Formula; Symmetry; System; Functional; Class margin from G₀W₀ quasiparticle energies [eV]; E_inv (G0W0, negative for inverted bands) [eV]; Lasting inversion energy E_inv at the G_0W_0 level [eV]
SrGe₄; R-3m; start: HSE06; G0W0@HSE06 with spin-orbit coupling; 0.52; -0.52; -0.52
Ba₃Sn₄Ge₂; P-3m1; start: HSE06; G0W0@HSE06 with spin-orbit coupling; 0.80; -0.92; -0.80